| crystal | symmetry | theory | volume [Å³/atom] |
|---|---|---|---|
| orthorhombic BiInCu6 | Pmm2 | DFT (PBE) | 15.6 |